orthorhombic Ti5Si (Cmmm), at p = 5 GPa by PET-MAD-S 1.6 (machine-learned potential) -> enthalpy relative to the R32 phase 11.03 meV per atom